Computed values

BaTiS2O [P4/mmm] was studied in PBEsol (remark: doubtful: the cell and its end members may not have kept one structure), where its excess enthalpy over a mechanical mixture of Pm-3m BaTiO3 and Pm-3m BaTiS3 equals 46.87 meV per atom.